Calculated properties

Within TASK, C interstitial (C_i) near the interface, nitrided SiO2 on 4H-SiC polar faces (0.6 Å into the amorphous SiO2 from interface 2, the C face, (000-1), of 4H-SiC against nitrided SiO2, bonded to 2 C at charge +2, bonded to 1 C + 3 Si at charge -2) (remark: one site in one model; one charge is only metastable; includes a wider rearrangement of the stack; its depth differs with its charge; the same calculation in HSE06 missed its lab check) is found to have a thermodynamic charge-state transition energy (-1/-2) measured from the valence band top of 4H-SiC of 4.12 eV.